Simulation summary

GGA-PBEsol gives rhombohedral AlF3 a second-order elastic constant C33 of 169.2 GPa, a second-order elastic constant C44 of 74.05 GPa, a polycrystalline longitudinal sound velocity of 6.263 km s⁻¹, a transverse acoustic velocity v_T in polycrystalline form of 4.450 km s⁻¹ and an elastic-constant Debye temperature T_D of 644.6 K.

GGA-PBEsol gives hexagonal NiTe a second-order elastic constant C33 of 176.8 GPa, a second-order elastic constant C44 of 31.81 GPa, a direction-averaged Drude plasma frequency of 6.015 eV, a Drude ħω_p (ab-plane component) of 5.623 eV, an intraband plasma frequency ω_p (E ∥ c) of 6.729 eV and a bulk resistivity × MFP, directional mean of 8.013 10⁻¹⁶ Ω m².

r²SCAN predicts that hexagonal W2NbC3 (P-6m2) has a second-order elastic constant C33 of 892.3 GPa, a second-order elastic constant C44 of 202.3 GPa, a direction-averaged Drude plasma frequency of 3.990 eV, a Drude ħω_p (ab-plane component) of 4.676 eV, an intraband plasma frequency ω_p (E ∥ c) of 2.005 eV and a bulk resistivity × MFP, directional mean of 14.51 10⁻¹⁶ Ω m².

GGA-PBEsol predicts that tetragonal ordered Zr0.5Hf0.5C (P4/mmm) has a second-order elastic constant C33 of 519.4 GPa, a second-order elastic constant C44 of 164.3 GPa, a direction-averaged Drude plasma frequency of 3.260 eV, a Drude ħω_p (ab-plane component) of 3.258 eV, an intraband plasma frequency ω_p (E ∥ c) of 3.264 eV and a bulk resistivity × MFP, directional mean of 29.71 10⁻¹⁶ Ω m².